DFT results

formula	space group	method	volume [Å³/atom]
arsenopyrite-type RuSbTe	P21/c	r2SCAN+rVV10	22.1
RaAu	P63/mmc	r2SCAN meta-GGA	40.0